{"formula": "rhombohedral Mg3N2", "sg": "R-3c", "case": "at T = 300 K", "xc": "DFT-r2SCAN", "lattice thermal conductivity within one 100 nm grain (a) [W/(m K)]": 10, "lattice thermal conductivity within one 100 nm grain (b) [W/(m K)]": 10, "lattice thermal conductivity within one 100 nm grain (c) [W/(m K)]": 11}